At the HSE06 hybrid DFT level, As on Hf's site in monoclinic HfO2 (P21/c) (net spin 1 μB at charge -2 and 0 μB at charge -3) (remark: one charge is never the lowest (negative U); the same atoms are lower as another defect; such values missed their lab check) shows a ΔE_rel at q = -2, initial geometry q = -3 of 1.25 eV, a Huang–Rhys factor S for relaxation in charge state -2 from the geometry of charge state -3 of 43, an effective phonon energy ħΩ in charge state -2, along the -2/-3 configuration coordinate of 25 meV, a ΔE_rel at q = -3, initial geometry q = -2 of 1.23 eV, a Huang–Rhys factor S for relaxation in charge state -3 from the geometry of charge state -2 of 37 and an effective phonon energy ħΩ in charge state -3, along the -2/-3 configuration coordinate of 28 meV.
According to HISS, antisite silicon on the nitrogen sublattice in beta-Si3N4 (N site in a shell of 3 Si, mean radius 1.74 Å, charge states 0 and -1 with net moments of 1 μB and 0 μB respectively, the 0 state being metastable) (remark: one charge is never the lowest (negative U); such values missed their lab check) has a ΔE_rel at q = 0, initial geometry q = -1 of 1.07 eV, a Huang–Rhys factor S for relaxation in charge state 0 from the geometry of charge state -1 of 36, an effective phonon energy ħΩ in charge state 0, along the 0/-1 configuration coordinate of 25 meV, a ΔE_rel at q = -1, initial geometry q = 0 of 1.16 eV, a Huang–Rhys factor S for relaxation in charge state -1 from the geometry of charge state 0 of 35 and an effective phonon energy ħΩ in charge state -1, along the 0/-1 configuration coordinate of 29 meV.